When F on C's site next to Ge on Si's site in 4H-SiC [P63mc] (4H polytype, charge +1, on the C site with 4 Si at 1.89 Å and the Si site with 4 C at 1.89 to 1.90 Å, atom: Ge with 3 C at 1.95 to 2.05 Å, part of the defect) is calculated with r2SCAN ΔSCF (remark: such values missed their lab check), the core-level Ge 2p binding-energy shift (relative to Ge on Si's site at charge 0) is -0.15 eV, the initial-state part of the Ge 2p shift (relative to Ge on Si's site at charge 0) is 0.20 eV and the final-state (screening) part of the Ge 2p shift (relative to Ge on Si's site at charge 0) is -0.35 eV.

We ran HSE06 ΔSCF on r2SCAN geometries on S on Ge's site next to Sn on Ge's site in diamond-cubic Ge [Fd-3m] (at the measured lattice, charge +2, atom: Ge with 3 Ge at 2.45 to 2.46 Å and 1 S at 2.50 Å, 2.5 Å from the defect) (remark: such values missed their lab check; one k-point can split like atoms by about 0.3 eV) and found that its core-level Ge 2p binding-energy shift (relative to the perfect crystal) is 1.12 eV.

We ran r2SCAN ΔSCF on Ge on Zr's site next to N on O's site in monoclinic ZrO2 [P21/c] (charge +3, on the O site with 3 Zr at 2.05 to 2.16 Å, atom: Ge with 4 O at 1.82 to 1.90 Å and 1 N at 1.89 Å, part of the defect) (remark: such values missed their lab check) and found that its core-level Ge 2p binding-energy shift (relative to Ge on Zr's site at charge 0) is 0.67 eV, its initial-state part of the Ge 2p shift (relative to Ge on Zr's site at charge 0) is 0.76 eV and its final-state (screening) part of the Ge 2p shift (relative to Ge on Zr's site at charge 0) is -0.09 eV.